{"compound": "LiKSO4", "space_group": "I-4", "method": "SCAN", "formation energy from the elements [eV per atom]": -2.11}
{"compound": "Au3TaSSe3", "space_group": "R3m", "method": "PET-MAD-S 1.6+D3(BJ) (machine-learned potential)", "formation energy from the elements [eV per atom]": -0.35}